{"formula": "amorphous Si3N4 film surface with NH2 and NH site densities of 4.3 and 4.3 nm⁻², respectively", "case": "reaction N-H* + SiCl4 → N-SiCl3* + HCl, 1.16 nm² slab cell, gas phase at 10 Pa", "xc": "transition-state theory on ωB97M-V//r2SCAN+rVV10", "remark": "r2SCAN+rVV10 missed its lab check on sticking probabilities; its edge-sharing tetrahedra may be unusually reactive; one patch of a glass that a learned potential made; the adsorbed by-product has given its proton to another atom; the slab has a lower form", "log10 of the reverse rate constant in s⁻¹ at 250 °C": -1.9}
{"formula": "the reaction Ru(EtCp)2* → Ru(EtCp)* + (EtCp)* on Ru(0001) precovered with 10.1 H per nm²", "case": "1.59 nm² cell", "xc": "harmonic transition-state theory on RPBE//rev-vdW-DF2", "remark": "the search may have missed a lower arrangement of the layer; any barrier to entering the layer is left out; DFT didn't follow the whole path; may be too fast, as any rise to the separated fragments isn't counted", "log₁₀ of the reaction probability per gas-surface collision at 300 °C, without blocking by the layer": -27.0}
{"formula": "gas-phase insertion reaction of SiH2 with MoO2F2 giving MoO2(SiH2F)F", "xc": "ωB97X-D3(BJ)", "remark": "a species has a lower, rearranged form", "r(Mo···F) in the product (cleaved bond) [angstrom]": 3.42, "Mayer bond order of the broken Mo-F bond in the product": 0.02, "distance between the newly bonded Mo and Si atoms in the product [angstrom]": 2.56, "Mayer bond index for the Mo-Si bond formed in the product": 0.92, "distance between the newly bonded Si and F atoms in the product [angstrom]": 1.61, "Mayer bond index for the Si-F bond formed in the product": 1.08}
{"formula": "amorphous indium gallium zinc oxide (In:Ga:Zn = 3:2:1 in atomic ratio) with interstitial oxygen", "case": "at a site where it rests at charge 0 as a peroxide ion, with O bonded to Ga at 1.93 Å, In at 2.28 Å, and O bonded to In at 2.25 Å, Fermi level at the conduction band minimum, against ½O2", "xc": "r2SCAN", "remark": "a learned potential made the glass; not checked against measurements, and a related check on crystals missed; one site in one model", "E_form, charge state -2 [eV]": -0.65}
{"formula": "interstitially incorporated H close to where the SiO2 film meets the Si(001) substrate in model 3", "case": "depth 8.3 Å in Si (interface 1), bonded to 2 Si in charge state +1 and to 1 Si in charge state -1", "xc": "TASK", "remark": "one site in one model; the same calculation in HSE06 missed its lab check", "Fermi energy relative to the Si VBM at which charge states +1 and -1 are equally stable [eV]": 0.61}
{"formula": "NH2NH adsorbed on Mo(110) precovered with 2.9 (CH3)3CN per nm²", "case": "1.75 nm² cell", "xc": "rev-vdW-DF2", "total net Bader charge summed over the adsorbate atoms [e]": -0.51, "ΔΦ (after minus before adsorption) [eV]": -0.23, "largest harmonic frequency of the adsorbed species [cm-1]": 3369}
{"formula": "Si(CF3)F⁻(g) → SiF⁻(g) + CF3(g)", "xc": "ωB97M-V//ωB97X-D3(BJ)", "remark": "not checked against measurements", "energy of dissociation at 0 K [eV]": 3.67}
{"formula": "clean (110) surface of RuAl", "case": "C atom (in C2H5; bonded to 2 H and C, and to 2 Ru of the surface; one of 2 alike) of reacted GaEt3 (split into C2H5Ga (on Al and Ru) and 2 × C2H5 (on Ru)), θ = 1.00 nm⁻²", "xc": "r2SCAN ΔSCF on r2SCAN+rVV10 geometries", "remark": "not checked against measurements; other products may be lower", "core-level C 1s binding-energy shift (relative to C bonded to 2 H, C and Ga in gaseous GaEt3, after adding the adsorbate-free surface's work function) [eV]": 0.04, "initial-state part of the C 1s shift (relative to C bonded to 2 H, C and Ga in gaseous GaEt3, after adding the adsorbate-free surface's work function) [eV]": 2.95, "final-state (screening) part of the C 1s shift (relative to C bonded to 2 H, C and Ga in gaseous GaEt3, after adding the adsorbate-free surface's work function) [eV]": -2.91}
{"formula": "amorphous oxide with a metal composition of In:Ga:Zn = 2:2:1", "case": "Ga atom (bonded to 5 O; 3.76 Å from the defect) at interstitial H (charge +1; as a hydroxyl; nearest metals Ga at 2.3 Å, Ga at 2.5 Å, Ga at 2.5 Å, In at 2.6 Å and Zn at 3.0 Å)", "xc": "LAK on r2SCAN geometries", "remark": "such values missed their lab check; a learned potential made the glass", "C_Q(⁷¹Ga) [MHz]": -13.7}
{"formula": "TiAlN2", "sg": "I41/amd", "case": "interstitial Mo, an ordered alloy", "xc": "PBEsol on r2SCAN geometries", "remark": "not checked against measurements; it pushes an atom of Al off its site", "solution energy of Mo relative to bulk Mo [eV]": 9.35}
{"formula": "H3PO4-induced indium–oxygen bond cleavage in [In(OH)3–OSi(OH)3]⁻ (a molecular model of indium silicate) in aqueous medium", "case": "1 M etchant, 3 more waters treated explicitly, bond from the metal to the incoming group forms first", "xc": "PBE0-D3(BJ)/SMD//B3LYP-D4", "remark": "this method missed its lab check; the change with temperature is unreliable; the metal has fewer neighbors than in many solids, so may react far more easily than its film; the metal may hold too few waters; ωB97M-V's barriers on metals are below measured ones; forms with a further bridge, which can be much lower, were left out", "log10 of the Eyring rate constant per bond (s⁻¹) at 80 °C and 1 M etchant": 7.7, "log10 of the Eyring rate constant per bond (s⁻¹) at 160 °C and 1 M etchant": 8.6}
{"formula": "amorphous oxide with a metal composition of In:Ga:Zn = 1:2:1", "case": "O atom (neighbours Ga at 1.96 Å (which has 5 O), In at 2.07 Å (5 O), In at 2.12 Å (6 O); 3.97 Å from the defect) at an O vacancy (charge 0; the missing O was bonded to 2 Ga and 1 Zn; nearest metals Zn at 1.6 Å, Ga at 1.6 Å, Ga at 1.6 Å, Ga at 3.1 Å and Ga at 3.3 Å)", "xc": "r2SCAN with half a core hole", "remark": "such values missed their lab check; a learned potential made the glass", "O K-edge absorption onset shift relative to the same atom without the defect [eV]": -0.60, "shift of the intensity-weighted mean energy of the O K-edge absorption vs. the same atom with the defect absent [eV]": -0.15}
{"formula": "gas-phase ion-pair formation e⁻ + Nb(NtBu)Br → NbBr⁻ + NtBu⁺ (rearranged) + e⁻", "xc": "ωB97M-V//ωB97X-D3(BJ)", "remark": "not checked against measurements; a ground state's spin is unsure", "0 K thermochemical threshold energy [eV]": 10.19}
{"formula": "gaseous SeOBr", "case": "name: bromooxoselenium", "xc": "PBE0-D3(BJ)//ωB97X-D3(BJ)", "remark": "not checked against measurements; a ground state's spin is unsure", "EA_ad [eV]": 2.16, "anion VDE [eV]": 3.88}
{"formula": "a Ga dangling bond (backed by three As) near the interface of HfO2 on GaAs(110)", "case": "1.0 Å into the GaAs from interface 2, the lower (110) face of GaAs against HfO2, total charge +1, reaction: Ga-H + H in a bond of the channel → bare Ga + H2", "xc": "r2SCAN", "remark": "one path at one site in one model; the bonds that change differ from those named; only H's modes are counted; not checked against measurements", "zero-point energy correction to the forward activation energy, with hydrogen [eV]": -0.114, "zero-point correction to the forward migration or reaction barrier for ²H [eV]": -0.080, "ZPE(transition state) − ZPE(final state) for hydrogen [eV]": -0.080, "zero-point shift of the backward barrier, ²H [eV]": -0.057, "reaction ZPE change, products minus reactants, with ¹H [eV]": -0.034, "change in reaction energy due to zero-point energy, deuterated [eV]": -0.024}
{"formula": "OH-covered Cu2O(100) (5.6 bridging OH per nm²), a model for native Cu oxide", "case": "reaction O-[C6H11]* + HfCl4 → O-HfCl3* + [C6H11]Cl at a full inhibitor layer of 3-hexyne (bound by hexyne + H* → C6H11*; 2.8 per nm²), less one molecule per cell,, 1.43 nm² of surface per supercell", "xc": "r2SCAN+rVV10", "remark": "a surface atom is drawn up, over an unknown barrier; an unconfirmed saddle; other bonds change too", "transition-state C–Cl distance (reacting atoms) [angstrom]": 1.72, "transition-state Hf–O distance (reacting atoms) [angstrom]": 1.84, "transition-state C–O distance (reacting atoms) [angstrom]": 2.25, "transition-state Hf–Cl distance (reacting atoms) [angstrom]": 3.71}
{"formula": "monoclinic hafnium dioxide", "case": "pair made of an interstitial N atom and Zr substituting for Hf, charge -1, at a 3-fold site of O, C1 symmetry, local vibrational mode: the only one, mainly a stretch of O-N", "xc": "r2SCAN", "fraction of the mode's kinetic energy localized on the defect's N atom": 0.49, "normalized kinetic energy distribution (KED) weight in the mode for a neighboring O atom 1.50 Å away from the defect's N": 0.48}
{"formula": "gas-phase dissociative ionization e⁻ + Hf(MeCp)(NMe2) → Hf(NMe2) + MeCp⁺ + 2 e⁻", "xc": "r2SCAN-D4//ωB97X-D3(BJ)", "remark": "not checked against measurements; a ground state's spin is unsure", "0 K thermochemical threshold energy [eV]": 11.94}
{"formula": "an extra Ru atom in amorphous Al2SiO5", "case": "charge 0, mean over cells' lowest sites", "xc": "r2SCAN+rVV10 on r2SCAN geometries", "remark": "not checked against measurements; a learned potential made the glass", "solution energy relative to bulk Ru [eV]": 3.63, "solution energy relative to a free Ru atom [eV]": -3.05}
{"formula": "TiAl3", "sg": "I4/mmm", "case": "H migration by the interstitial mechanism", "xc": "RPBE on rescaled r2SCAN geometries", "remark": "not checked against measurements", "Em in the (001) plane (w/o ZPE) [eV]": 0.42, "diffusion barrier in the (001) plane with r2SCAN zero-point correction [eV]": 0.43}
{"formula": "Al at the Σ7 (111) twist grain boundary in fcc Cu", "case": "substituted for Cu, areal solute concentration 2.58 atoms/nm²", "xc": "LAK + Landauer transport", "remark": "the same calculation in r2SCAN missed its lab check on pure metals' clean boundaries; the solute changed the boundary's structure; may not be converged", "additional specific resistance due to the solute [fΩ m²]": 0.033, "RA [fΩ m²]": 0.138, "average electron reflection coefficient [%]": 13.3, "ballistic Landauer conductance per unit area [×10¹⁵ S/m²]": 0.9672}
{"formula": "gas-phase dissociative ionization e⁻ + ZrCp2Cl2 → ZrCp2Cl + Cl⁺ + 2 e⁻", "xc": "r2SCAN-D4//ωB97X-D3(BJ)", "remark": "not checked against measurements", "0 K thermochemical threshold energy [eV]": 17.40}
{"formula": "amorphous oxide with a metal composition of In:Ga:Zn = 5:1:3", "case": "In atom (with a share of the trapped electrons; neighbours O at 2.07, 2.18, 2.29 and 2.46 Å; nearest metal In at 2.87 Å; 3.53 Å from the defect) at interstitial H (charge -1; as a hydroxyl; nearest metals Zn at 2.6 Å, In at 2.8 Å, In at 2.9 Å, In at 3.1 Å and In at 3.1 Å)", "xc": "LAK ΔSCF on r2SCAN geometries", "remark": "not checked against measurements; a learned potential made the glass; metals trap two of the electrons, and in HSE06 such forms are almost never as stable as charge +1; includes a lasting rearrangement of the glass; without the cell's charged background, about 0.2 eV higher per unit of positive charge", "In 3d binding energy relative to the average for indium in the defect-free film [eV]": -0.15}
{"formula": "cubic metallic rhodium (Rh)", "sg": "Fm-3m, #225", "case": "hexagonal stacking band of 4 layers on (111), upper and lower faces combined", "xc": "r2SCAN", "remark": "rough", "expansion normal to the fault plane [angstrom]": 0.00}
{"formula": "trigonal tantalum heminitride (Ta2N)", "sg": "P-31m, #162", "case": "vacancy-mediated migration of Sn, substitutional on the Ta site, paired with V_Ta", "xc": "r2SCAN", "Bader charge on Sn at the saddle point [e]": 0.25, "magnetic moment of Sn at the transition state [μ_B]": 0.0, "V_rel (saddle point) [Å³]": 3.6, "closest Sn-N contact in the saddle-point configuration [angstrom]": 2.31, "closest Sn-Ta contact in the saddle-point configuration [angstrom]": 2.85}
{"formula": "loss of the N(CH3)2 ligand from Al(N(CH3)2)(C2H5)2* to form Al(C2H5)2* and N(CH3)2* on the Al-terminated (110) surface of Al3Ta", "xc": "r2SCAN+rVV10//rev-vdW-DF2", "remark": "the same calculation in rev-vdW-DF2 missed its lab check", "transition-state energy relative to the adsorbed reactant [eV]": 0.88, "energy of the activated complex relative to the reactant in the gas phase [eV]": -1.45}
{"formula": "the reaction MoOCl2* → MoCl2* + O* on Si-terminated tetragonal MoSi2(112)", "xc": "RPBE//rev-vdW-DF2", "remark": "this method puts whole depositions too far uphill", "ΔE_rxn (species adsorbed separately) [eV]": -0.72}
{"formula": "the gas-phase dissociative electron attachment e⁻ + HfMeF2 → HfF2⁻ + CH3", "xc": "r2SCAN-D4//ωB97X-D3(BJ)", "remark": "not checked against measurements", "0 K thermochemical threshold energy [eV]": 2.25}
{"formula": "an isolated pair of neutral Co and Rh atoms", "case": "lowest electronic state found, relative to the separate atoms", "xc": "scalar-relativistic MP2", "remark": "not checked against measurements", "interaction energy at a separation of 1.5 Å [eV]": 3.756}
{"formula": "gallium(III) phosphide (GaP)", "case": "vacant Ga site, charge -2, spin 1/2, about C3v symmetry, nucleus: P with 3 Ga at 2.35 to 2.36 Å, with the most spin", "xc": "HSE06", "remark": "the isotropic part lacks core polarization", "isotropic ³¹P hyperfine coupling constant [MHz]": 487, "anisotropic part of the ³¹P hyperfine tensor, (A∥ − a_iso)/2 [MHz]": 213}
{"formula": "a-SiO2 with OH coverage of 4.1 nm⁻²", "case": "C atom (in C12H31MoN4; bonded to 3 H and N; one of 4 alike) of reacted Mo(NtBu)2(NMe2)2 (turned into C12H31MoN4 (with H from the slab, on O)), θ = 0.34 nm⁻²", "xc": "r2SCAN ΔSCF on r2SCAN+rVV10 geometries", "remark": "its lab check passed, but had no case like this; one small patch, and a learned potential made the glass; the surface is metastable, as it has a lower form; other products may be lower", "C 1s BE (vs. E_vac of the adsorbate-free surface, one-point calibration to experiment) [eV]": 290.72}
{"formula": "aqueous half-reaction [MoF(OH)4(H2O)]⁻ + H⁺ + e⁻ ⇌ [MoF(OH)3(H2O)2]⁻", "xc": "ωB97M-V/SMD//B3LYP-D4 with no outer waters", "remark": "this method missed its lab check; the method's mean absolute error on like measurements is 0.49 V", "standard potential E° vs. SHE [V]": -0.49}